Calculated properties

Crystal & Case & Theory & Remark & Base-10 logarithm of the uptake rate on Cu(111) relative to SiO$_{2}$ at 250 °C \\
\hline
clean Cu(111) compared with amorphous SiO$_{2}$ with an OH density of 4.1 nm⁻² & initial uptake of TaCl5 with no inhibitor, precursor at 10 Pa & transition-state theory on r2SCAN+rVV10 (no better than guessing on published processes) & this method missed its lab check on sticking probabilities; first steps on ideal surfaces, not a film's selectivity; one patch of a glass that a learned potential made; the slab has a lower form; this approach missed its lab check on selectivity & 0.0 \\